Relaxed structures from a DFT study of C on Si's site near the interface of SiO2 on 4H-SiC(1-100)

They can include metastable forms and reference structures, such as a clean host or a free molecule. Learned potentials proposed many of the starting structures, and made any amorphous part.

A periodic cell (C81H4O69Si111, charge +1, net moment 1 μB), relaxed in r2SCAN:
265
Lattice="12.3112 0 0 0 10.0772 0 -0.1149 0.7693 25.09" pbc="T T T"
Si 4.575 5.181 0.142
C 4.644 7.15 0.147
Si 7.68 5.143 0.179
C 7.761 7.064 0.221
C 1.504 7.171 0.233
H 3.048 10.005 0.185
Si 10.788 5.162 0.335
Si 1.507 5.285 0.295
C 10.751 7.051 0.362
C 6.515 2.823 1.046
Si 12.297 2.65 1.146
Si 3.012 2.769 1.095
C 6.172 4.331 1.078
C 9.195 4.56 1.129
Si 3.07 7.721 1.129
Si 6.168 7.752 1.066
Si 9.231 2.736 1.204
C 0.014 4.535 1.165
C 3.07 4.654 1.169
Si 9.223 7.763 1.203
Si 12.295 7.758 1.179
C 3.042 9.587 1.2
C 12.231 9.636 1.186
C 6.155 9.656 1.205
C 9.178 9.675 1.176
Si 1.499 0.174 2.041
C 1.52 2.072 2.025
C 7.529 2.185 1.973
Si 4.566 0.16 2.06
Si 7.648 0.21 2.085
Si 10.725 0.181 2.097
C 4.373 2.012 2.104
C 10.735 2.078 2.073
C 6.159 7.074 2.839
Si -0.01 5.198 2.945
Si 3.063 5.229 2.942
Si 6.143 5.16 2.893
Si 9.207 5.224 2.926
C 3.064 7.113 2.917
C 9.221 7.115 2.948
C 12.295 7.098 2.937
Si 1.516 2.695 3.816
Si 4.566 2.703 3.825
Si 7.635 2.735 3.821
Si 10.747 2.705 3.838
C 1.527 4.584 3.833
C 4.601 4.583 3.804
C 7.672 4.601 3.814
C 10.745 4.591 3.814
Si 1.522 7.735 3.826
Si 4.608 7.719 3.792
Si 7.671 7.731 3.805
Si 10.762 7.732 3.841
C 1.504 9.624 3.819
C 4.598 9.606 3.825
C 7.668 9.641 3.834
C 10.739 9.62 3.849
Si 3.047 0.165 4.712
Si 6.123 0.178 4.716
Si 9.207 0.181 4.733
Si 12.285 0.178 4.725
C 3.037 2.064 4.714
C 6.116 2.074 4.681
C 9.187 2.079 4.682
C 12.282 2.076 4.706
Si 1.515 5.218 5.617
Si 4.597 5.217 5.593
Si 7.67 5.232 5.6
Si 10.748 5.224 5.602
C 1.518 7.112 5.605
C 4.605 7.109 5.575
C 7.673 7.125 5.583
C 10.753 7.114 5.607
Si 3.042 2.698 6.487
Si 6.129 2.7 6.466
Si 9.204 2.705 6.485
Si 12.279 2.703 6.487
C 3.059 4.587 6.494
C 6.13 4.587 6.465
C 9.212 4.594 6.48
C 12.277 4.591 6.495
Si -0.024 7.738 6.507
Si 3.062 7.732 6.489
Si 6.137 7.742 6.479
Si 9.214 7.744 6.493
C -0.028 9.626 6.496
C 3.048 9.621 6.485
C 6.134 9.629 6.481
C 9.215 9.632 6.498
C 4.593 2.072 7.327
C 1.496 2.074 7.362
C 7.667 2.076 7.35
C 10.747 2.085 7.385
Si 1.508 10.256 7.383
Si 4.59 10.254 7.362
Si 7.674 10.26 7.377
Si 10.753 10.263 7.398
Si 6.126 5.221 8.242
C 6.148 7.113 8.243
Si 3.058 5.218 8.288
Si 9.214 5.226 8.269
Si 12.268 5.222 8.286
C -0.033 7.115 8.287
C 3.065 7.111 8.271
C 9.214 7.12 8.264
Si 1.489 2.694 9.136
Si 4.597 2.701 9.088
Si 7.667 2.705 9.128
C 7.661 4.592 9.098
Si 4.625 7.728 9.148
C 4.599 9.612 9.124
C 7.683 9.631 9.145
Si 10.752 2.711 9.187
C 1.494 4.584 9.151
C 4.612 4.589 9.169
C 10.732 4.602 9.21
Si 1.517 7.739 9.16
Si 7.679 7.746 9.156
Si 10.735 7.746 9.188
C 1.504 9.625 9.158
C 10.759 9.636 9.174
C 3.055 2.044 9.916
C 6.114 2.067 9.961
C 9.199 2.077 10.022
Si 3.063 10.223 10.016
Si 6.132 10.26 10.001
C -0.015 2.095 10.108
Si -0.021 10.268 10.09
Si 9.219 10.271 10.052
Si 1.487 5.232 10.924
Si 7.65 5.233 10.851
C 1.522 7.123 10.935
C 4.667 7.11 10.932
C 7.684 7.131 10.937
Si 4.651 5.217 10.989
Si 10.723 5.256 11.023
C 10.715 7.148 10.994
Si 3.04 2.697 11.618
Si 6.07 2.674 11.72
C 3.037 4.585 11.749
Si 9.213 2.683 11.799
C 9.126 4.559 11.776
Si 3.113 7.695 11.782
Si -0.027 7.762 11.815
Si 6.177 7.798 11.835
C 3.077 9.566 11.797
C 6.141 9.672 11.765
C 9.224 9.691 11.839
Si -0.013 2.753 11.933
C 6.211 4.547 11.861
C -0.041 4.647 11.929
Si 9.179 7.814 11.88
C -0.017 9.625 11.884
C 4.519 2.086 12.594
C 7.607 2.113 12.634
C 1.614 2.046 12.652
C 10.737 2.085 12.719
Si 1.57 10.219 12.694
Si 4.595 10.273 12.659
Si 7.651 10.325 12.679
Si 10.764 10.29 12.796
O 8.702 4.942 13.147
O 3.284 6.924 13.236
O 12.241 7.104 13.316
Si 7.16 4.446 13.53
Si 2.992 5.332 13.46
O 6.384 7.488 13.462
O 8.975 7.558 13.511
Si 0.081 5.505 13.619
H 10.666 2.477 13.744
O 7.312 2.832 13.887
O 2.125 2.521 13.951
Si 3.77 2.771 14.131
H 4.629 9.814 14.063
O 1.563 5.243 14.199
O 1.725 9.71 14.223
O 7.611 9.715 14.192
O 4.011 4.4 14.327
Si 7.655 8.085 14.339
O 10.823 9.823 14.365
O 11.372 5.082 14.793
O 6.661 5.123 14.873
O 4.206 2.074 15.495
Si 1.759 9.002 15.673
O 2.789 7.742 15.759
O 7.646 7.809 15.933
Si 11.185 9.413 15.895
O 0.234 8.524 15.97
Si 11.319 4.693 16.362
Si 6.108 5.17 16.388
O 5.078 6.422 16.446
O 10.993 3.109 16.466
O 9.953 8.673 16.6
O 11.503 0.624 16.8
Si 3.995 7.537 16.837
O 2.279 10.109 16.751
Si 4.193 2.847 16.92
O 5.479 3.795 16.964
O 2.943 3.864 17.076
O 0.438 4.942 17.122
O 10.112 5.482 17.075
O 4.627 9.04 17.099
Si 8.501 8.362 17.234
O 7.409 5.281 17.293
Si 11.68 2.043 17.471
O 0.919 2.435 17.713
Si 3.586 10.164 17.721
Si 1.521 3.938 17.817
O 4.167 1.587 17.944
O 7.777 9.664 17.938
Si 8.797 5.558 18.013
O 3.287 7.107 18.238
O 8.667 7.165 18.354
O 11.015 2.144 18.937
O 8.912 4.396 19.161
O 3.184 9.608 19.194
O 1.795 4.353 19.355
Si 8.017 10.236 19.469
Si 3.327 8.033 19.567
O 9.585 9.809 19.614
O 7.89 1.817 19.762
O 4.783 7.803 20.225
Si 8.561 3.273 20.305
O 11.664 8.162 20.387
O 7.008 9.352 20.442
Si 11.266 2.172 20.535
O 2.061 7.625 20.458
Si 10.65 9.393 20.749
Si 1.196 4.343 20.85
O 0.191 3.088 21.012
O 11.516 0.655 21.066
O 9.892 2.808 21.112
O 0.385 5.74 21.072
Si 0.6 7.348 21.074
Si 6.106 8.136 21.08
O 6.908 6.733 21.295
O 7.768 4.21 21.423
O 2.437 4.128 21.915
O 9.633 9.011 21.95
Si 7.793 5.67 22.151
O 9.233 6.444 22.362
O 5.546 8.526 22.548
O 0.649 7.891 22.587
Si 9.366 7.914 23.066
O 2.96 9.022 23.149
Si 2.748 4.475 23.456
Si 1.421 8.801 23.646
Si 4.497 9.011 23.643
O 4.126 5.355 23.723
O 7.321 5.46 23.717
O 0.761 10.304 23.684
O 4.928 10.623 23.849
O 10.475 0.88 23.889
O 7.587 1.021 23.912
O 1.485 5.409 23.892
O 7.992 8.253 23.93
H 10.709 5.505 24.018
O 10.65 8.149 24.038
O 2.863 3.232 24.544
Si 11.975 1.036 24.556
Si 9.065 1.237 24.604
Si 6.156 1.187 24.679
O -0.105 2.656 24.759
O 9.094 2.863 24.804
O 6.027 2.903 25.061

A periodic cell (C81H4O69Si111, charge +1, net moment 1 μB), relaxed in r2SCAN:
265
Lattice="12.3112 0 0 0 10.0772 0 -0.1149 0.7693 25.09" pbc="T T T"
C 4.651 7.163 0.15
Si 7.605 5.064 0.185
Si 4.565 5.205 0.165
C 7.771 7.011 0.193
C 1.508 7.185 0.238
H 3.06 10.036 0.175
Si 10.75 5.122 0.335
Si 1.501 5.287 0.3
C 10.739 7.023 0.344
Si -0.003 2.648 1.143
Si 3.102 2.781 1.091
C 6.093 4.355 1.089
C 9.162 4.536 1.129
Si 3.085 7.758 1.134
Si 6.17 7.764 1.079
C 6.096 2.663 1.234
Si 9.135 2.7 1.217
C 0.001 4.538 1.162
C 3.056 4.669 1.174
Si 9.207 7.776 1.218
Si 12.296 7.772 1.183
C 3.075 9.639 1.199
C 6.182 9.636 1.185
C 12.239 9.645 1.185
C 9.18 9.668 1.177
C 4.729 2.155 1.947
Si 1.518 0.195 2.033
Si 4.632 0.221 2.027
C 1.574 2.087 2.009
C 7.487 2.141 2.017
Si 7.642 0.216 2.101
Si 10.725 0.191 2.094
C 10.725 2.083 2.061
C 6.163 7.085 2.845
Si 3.062 5.244 2.939
Si 6.122 5.17 2.871
Si 9.186 5.209 2.914
Si 12.291 5.2 2.939
C 3.067 7.134 2.914
C 9.216 7.108 2.942
C 12.29 7.101 2.932
Si 1.531 2.706 3.798
Si 4.609 2.717 3.785
Si 7.633 2.714 3.817
Si 10.745 2.704 3.823
C 1.523 4.596 3.829
C 4.596 4.6 3.81
C 7.656 4.595 3.809
C 10.736 4.592 3.808
Si 1.524 7.748 3.82
Si 4.614 7.747 3.783
Si 7.667 7.734 3.816
Si 10.759 7.737 3.84
C 1.511 9.634 3.811
C 4.611 9.642 3.802
C 7.674 9.628 3.846
C 10.742 9.621 3.846
Si -0.022 0.186 4.716
Si 3.059 0.182 4.693
Si 6.131 0.19 4.719
Si 9.209 0.182 4.733
C -0.018 2.083 4.692
C 3.067 2.079 4.67
C 6.121 2.082 4.704
C 9.195 2.078 4.69
Si 1.513 5.226 5.608
Si 4.597 5.229 5.585
Si 7.666 5.228 5.59
Si 10.743 5.225 5.593
C 1.518 7.121 5.599
C 4.608 7.126 5.568
C 7.675 7.121 5.588
C 10.752 7.116 5.605
Si -0.027 2.708 6.473
Si 3.055 2.706 6.457
Si 6.131 2.708 6.467
Si 9.209 2.707 6.48
C 3.059 4.596 6.487
C 6.127 4.595 6.467
C 9.211 4.596 6.478
C 12.276 4.597 6.489
Si -0.024 7.744 6.501
Si 3.065 7.744 6.48
Si 6.139 7.748 6.477
Si 9.214 7.746 6.492
C -0.024 9.631 6.489
C 3.054 9.633 6.472
C 6.138 9.633 6.483
C 9.219 9.634 6.5
C 1.507 2.081 7.344
C 4.593 2.079 7.327
C 7.671 2.082 7.353
C 10.754 2.089 7.381
Si 1.513 10.263 7.372
Si 4.593 10.261 7.357
Si 7.678 10.266 7.375
Si 10.757 10.267 7.394
Si 6.127 5.227 8.237
C 6.149 7.118 8.243
Si 3.059 5.223 8.279
Si 9.214 5.229 8.262
Si 12.268 5.227 8.278
C -0.032 7.119 8.283
C 3.067 7.118 8.264
C 9.216 7.122 8.265
Si 1.494 2.699 9.121
Si 4.596 2.707 9.082
Si 7.67 2.71 9.124
C 1.495 4.589 9.146
C 7.662 4.596 9.099
Si 4.625 7.733 9.144
C 4.601 9.617 9.121
C 7.686 9.635 9.145
Si 10.757 2.714 9.179
C 4.612 4.595 9.166
C 10.733 4.605 9.207
Si 1.518 7.744 9.153
Si 10.736 7.749 9.184
Si 7.681 7.75 9.153
C 1.507 9.631 9.15
C 10.762 9.639 9.172
C 3.056 2.048 9.914
C 6.115 2.072 9.96
C 9.203 2.08 10.02
Si 3.064 10.228 10.011
Si 6.133 10.265 9.998
Si 9.223 10.274 10.049
C -0.01 2.098 10.101
Si -0.018 10.27 10.084
Si 7.651 5.238 10.847
Si 1.488 5.236 10.917
C 1.522 7.127 10.93
C 4.668 7.115 10.929
C 7.685 7.135 10.936
Si 4.65 5.222 10.984
Si 10.725 5.258 11.017
C 10.716 7.15 10.991
Si 3.039 2.702 11.614
Si 6.068 2.679 11.714
C 3.037 4.589 11.746
Si 9.218 2.686 11.792
C 9.123 4.562 11.779
Si 3.113 7.699 11.779
Si -0.026 7.763 11.812
Si 6.177 7.802 11.833
C 3.078 9.57 11.793
C 6.142 9.677 11.764
C 9.226 9.694 11.838
Si -0.011 2.755 11.923
C -0.041 4.648 11.925
C 6.211 4.551 11.859
Si 9.18 7.816 11.877
C -0.015 9.626 11.88
C 4.519 2.091 12.593
C 7.608 2.116 12.637
C 1.616 2.047 12.651
C 10.739 2.086 12.715
Si 1.571 10.218 12.693
Si 4.595 10.277 12.658
Si 7.655 10.325 12.679
Si 10.767 10.29 12.795
O 8.704 4.941 13.149
O 3.283 6.928 13.233
O 12.24 7.102 13.312
Si 7.157 4.453 13.528
Si 2.991 5.337 13.457
O 6.385 7.488 13.459
O 8.976 7.557 13.507
Si 0.08 5.504 13.617
H 10.673 2.48 13.74
O 2.123 2.521 13.949
O 7.322 2.835 13.881
Si 3.767 2.775 14.132
H 4.629 9.818 14.061
O 1.562 5.245 14.196
O 1.727 9.707 14.22
O 7.614 9.713 14.191
O 4.007 4.402 14.326
Si 7.657 8.082 14.338
O 10.825 9.825 14.363
O 11.372 5.075 14.79
O 6.649 5.12 14.87
O 4.2 2.075 15.494
Si 1.759 8.996 15.67
O 2.79 7.737 15.754
O 7.646 7.8 15.929
Si 11.185 9.407 15.894
O 0.234 8.517 15.962
Si 11.321 4.683 16.36
Si 6.104 5.163 16.391
O 10.998 3.098 16.463
O 5.073 6.414 16.458
O 9.952 8.664 16.593
O 2.276 10.103 16.749
O 11.505 0.614 16.802
Si 3.986 7.529 16.844
Si 4.19 2.841 16.924
O 5.48 3.786 16.963
O 2.945 3.862 17.085
O 0.439 4.934 17.118
O 10.114 5.469 17.072
O 4.62 9.031 17.107
Si 8.503 8.349 17.233
O 7.412 5.272 17.283
Si 11.684 2.034 17.473
O 0.923 2.428 17.711
Si 3.579 10.155 17.726
Si 1.52 3.933 17.823
O 4.163 1.577 17.943
O 7.777 9.648 17.936
Si 8.798 5.543 18.011
O 3.263 7.103 18.237
O 8.671 7.151 18.35
O 11.022 2.135 18.938
O 8.909 4.377 19.152
O 3.168 9.601 19.196
O 1.784 4.349 19.362
Si 8.013 10.217 19.468
Si 3.317 8.025 19.57
O 9.582 9.794 19.614
O 7.887 1.797 19.753
O 4.782 7.794 20.204
Si 8.554 3.252 20.297
O 11.667 8.156 20.382
O 7.007 9.33 20.44
Si 11.265 2.164 20.539
O 2.061 7.617 20.478
Si 10.65 9.382 20.748
Si 1.192 4.34 20.861
O 0.188 3.082 21.02
O 11.51 0.646 21.069
O 9.886 2.795 21.106
O 0.377 5.736 21.079
Si 0.596 7.343 21.084
Si 6.101 8.109 21.071
O 6.906 6.706 21.271
O 7.749 4.181 21.406
O 2.436 4.14 21.921
O 9.636 8.981 21.947
Si 7.769 5.635 22.142
O 9.22 6.407 22.341
O 5.545 8.473 22.544
O 0.624 7.895 22.598
Si 9.348 7.869 23.039
O 2.963 8.997 23.139
Si 2.755 4.497 23.462
Si 1.426 8.803 23.643
Si 4.505 8.998 23.635
O 4.11 5.401 23.731
O 7.297 5.436 23.698
O 0.764 10.305 23.682
O 4.94 10.588 23.828
O 10.475 0.87 23.892
O 7.592 0.976 23.895
O 1.475 5.415 23.895
O 7.993 8.211 23.938
H 10.69 5.486 24.011
O 10.604 8.134 24.054
O 2.884 3.252 24.541
Si 11.975 1.041 24.551
Si 9.052 1.231 24.594
Si 6.149 1.214 24.657
O -0.095 2.658 24.754
O 9.086 2.85 24.803
O 5.99 2.839 25.006

A periodic cell (C81H4O69Si111, charge +2), relaxed in r2SCAN:
265
Lattice="12.3112 0 0 0 10.0772 0 -0.1149 0.7693 25.09" pbc="T T T"
O 6.129 1.938 0.023
Si 4.518 5.302 0.148
C 4.602 7.221 0.142
Si 7.628 5.124 0.17
C 7.772 7.084 0.186
C 1.503 7.181 0.234
H 3.057 10.037 0.174
Si 10.758 5.129 0.339
Si 1.49 5.282 0.303
C 10.749 7.029 0.366
Si 0.002 2.653 1.141
Si 3.112 2.785 1.07
C 9.145 4.536 1.128
C 6.075 4.797 1.077
Si 6.157 7.723 1.061
Si 3.057 7.764 1.129
Si 9.134 2.694 1.195
C -0.003 4.534 1.17
C 3.059 4.671 1.177
Si 9.232 7.749 1.207
Si 12.294 7.76 1.179
C 3.06 9.644 1.2
C 6.182 9.596 1.191
C 12.243 9.644 1.187
C 9.194 9.656 1.174
C 6.125 2.258 1.33
Si 4.617 0.147 2.036
Si 1.509 0.2 2.039
C 1.59 2.092 2.006
C 4.767 2.131 1.971
C 7.463 2.102 2.035
Si 7.667 0.132 2.102
Si 10.733 0.187 2.093
C 10.715 2.082 2.054
Si 3.055 5.248 2.943
Si 6.111 5.231 2.901
Si 9.182 5.211 2.92
Si 12.289 5.203 2.944
C 3.062 7.14 2.916
C 6.153 7.132 2.874
C 12.291 7.103 2.938
C 9.209 7.109 2.95
Si 1.533 2.713 3.799
Si 4.62 2.721 3.814
Si 7.619 2.715 3.841
Si 10.742 2.708 3.821
C 1.52 4.599 3.833
C 4.592 4.605 3.812
C 7.645 4.597 3.805
C 10.731 4.593 3.809
Si 1.517 7.748 3.825
Si 4.6 7.749 3.797
Si 7.673 7.734 3.826
Si 10.758 7.733 3.839
C 1.509 9.638 3.816
C 4.604 9.647 3.816
C 10.741 9.623 3.848
C 7.676 9.631 3.86
Si 3.049 0.189 4.704
Si 6.131 0.189 4.731
Si 9.217 0.186 4.739
Si 12.288 0.188 4.72
C -0.02 2.085 4.688
C 3.069 2.084 4.674
C 6.12 2.081 4.725
C 9.191 2.083 4.689
Si 1.51 5.23 5.614
Si 4.59 5.232 5.596
Si 7.661 5.23 5.597
Si 10.74 5.228 5.595
C 1.515 7.124 5.605
C 4.6 7.128 5.578
C 7.671 7.122 5.595
C 10.749 7.118 5.607
Si -0.03 2.711 6.472
Si 3.052 2.711 6.467
Si 6.128 2.712 6.487
Si 9.206 2.711 6.485
C 3.054 4.599 6.494
C 6.122 4.598 6.474
C 9.207 4.597 6.481
C 12.271 4.599 6.492
Si -0.028 7.746 6.504
Si 3.058 7.747 6.489
Si 6.136 7.748 6.484
Si 9.213 7.748 6.495
C -0.027 9.634 6.493
C 3.051 9.636 6.48
C 6.135 9.634 6.491
C 9.216 9.637 6.504
C 1.502 2.083 7.347
C 4.589 2.082 7.337
C 7.67 2.085 7.36
C 10.752 2.091 7.382
Si 1.509 10.266 7.379
Si 4.591 10.265 7.367
Si 7.677 10.268 7.382
Si 10.755 10.269 7.398
Si 6.122 5.232 8.246
C 6.145 7.122 8.25
Si 3.053 5.228 8.287
Si 9.209 5.234 8.266
Si 12.264 5.23 8.281
C -0.036 7.122 8.287
C 3.063 7.122 8.272
C 9.211 7.125 8.268
Si 1.49 2.703 9.126
Si 4.589 2.712 9.092
Si 7.667 2.715 9.13
C 7.657 4.6 9.105
C 4.598 9.621 9.13
Si 10.757 2.717 9.179
C 1.489 4.591 9.151
C 4.607 4.6 9.174
C 10.727 4.606 9.211
Si 1.514 7.747 9.16
Si 4.622 7.738 9.152
Si 7.677 7.754 9.158
Si 10.732 7.75 9.188
C 1.504 9.634 9.157
C 7.683 9.64 9.151
C 10.759 9.64 9.177
C 3.05 2.052 9.922
C 6.112 2.076 9.966
C 9.2 2.083 10.025
Si 3.06 10.232 10.021
Si 6.132 10.27 10.007
C -0.015 2.099 10.107
Si -0.02 10.271 10.092
Si 9.223 10.274 10.056
Si 1.483 5.24 10.924
Si 7.643 5.246 10.851
C 1.518 7.129 10.936
C 4.664 7.122 10.936
C 7.68 7.14 10.94
Si 4.64 5.23 10.992
Si 10.726 5.258 11.02
C 10.71 7.149 10.995
Si 3.033 2.709 11.622
Si 6.057 2.689 11.715
Si 9.227 2.684 11.789
C 3.031 4.594 11.754
C 9.109 4.565 11.795
Si 3.107 7.703 11.787
Si -0.03 7.763 11.82
Si 6.174 7.806 11.843
C 3.075 9.575 11.801
C 6.14 9.686 11.773
C 9.225 9.694 11.844
Si -0.013 2.757 11.927
C -0.048 4.648 11.933
C 6.206 4.557 11.867
Si 9.177 7.816 11.885
C -0.019 9.626 11.886
C 4.514 2.096 12.6
C 1.613 2.047 12.664
C 7.598 2.12 12.653
C 10.732 2.082 12.725
Si 1.567 10.217 12.707
Si 4.591 10.282 12.669
Si 7.66 10.321 12.694
Si 10.768 10.284 12.809
O 8.706 4.933 13.158
O 3.279 6.933 13.239
O 12.233 7.103 13.318
Si 7.145 4.469 13.534
Si 2.984 5.343 13.468
O 6.385 7.487 13.465
O 8.971 7.55 13.511
Si 0.072 5.506 13.63
H 10.664 2.481 13.748
O 7.349 2.841 13.876
O 2.117 2.522 13.956
Si 3.761 2.78 14.144
H 4.628 9.824 14.072
O 1.555 5.246 14.202
O 1.724 9.704 14.229
O 7.616 9.709 14.201
O 4.004 4.407 14.329
Si 7.656 8.078 14.352
O 10.822 9.818 14.371
O 11.362 5.076 14.796
O 6.643 5.114 14.881
O 4.21 2.077 15.496
Si 1.757 8.99 15.682
O 2.79 7.733 15.755
O 7.644 7.796 15.939
Si 11.184 9.402 15.908
O 0.231 8.512 15.968
Si 11.32 4.683 16.37
Si 6.105 5.162 16.41
O 10.997 3.098 16.465
O 5.075 6.411 16.465
O 9.947 8.662 16.601
O 11.503 0.614 16.806
Si 3.986 7.526 16.848
O 2.276 10.098 16.757
Si 4.194 2.837 16.934
O 5.485 3.782 16.976
O 2.949 3.858 17.079
O 0.445 4.934 17.115
O 10.119 5.471 17.088
O 4.619 9.027 17.11
Si 8.499 8.348 17.247
O 7.422 5.268 17.286
Si 11.686 2.035 17.474
O 0.926 2.426 17.704
Si 3.58 10.15 17.734
Si 1.524 3.93 17.818
O 4.164 1.572 17.948
O 7.769 9.646 17.946
Si 8.802 5.543 18.025
O 3.258 7.097 18.237
O 8.667 7.15 18.362
O 11.028 2.142 18.941
O 8.909 4.378 19.168
O 3.173 9.595 19.204
O 1.792 4.344 19.357
Si 8.012 10.217 19.478
Si 3.317 8.017 19.571
O 9.583 9.795 19.613
O 7.889 1.796 19.77
O 4.786 7.781 20.2
Si 8.562 3.25 20.31
O 11.667 8.152 20.371
Si 11.276 2.163 20.54
O 2.063 7.609 20.48
O 7.007 9.329 20.453
Si 10.657 9.383 20.74
Si 1.197 4.338 20.853
O 0.202 3.075 21.027
O 9.898 2.791 21.115
O 0.374 5.728 21.071
Si 0.592 7.335 21.072
Si 6.103 8.1 21.067
O 11.522 10.719 21.064
O 6.915 6.702 21.274
O 7.765 4.178 21.429
O 2.448 4.154 21.915
O 9.646 8.992 21.948
Si 7.781 5.64 22.148
O 9.223 6.418 22.368
O 5.527 8.447 22.543
O 0.612 7.878 22.59
Si 9.37 7.889 23.051
O 2.937 8.994 23.107
Si 2.763 4.513 23.45
Si 1.406 8.791 23.63
Si 4.47 8.984 23.604
O 4.104 5.441 23.733
O 7.297 5.44 23.709
O 0.766 10.302 23.681
O 4.931 10.573 23.797
O 7.611 0.924 23.875
O 10.486 0.876 23.891
O 1.47 5.398 23.905
O 7.979 8.233 23.914
H 10.688 5.48 24.02
O 10.63 8.134 24.049
O 2.93 3.259 24.527
Si 11.985 1.04 24.552
Si 6.174 1.085 24.628
Si 9.064 1.21 24.588
O -0.085 2.659 24.756
O 9.043 2.832 24.791
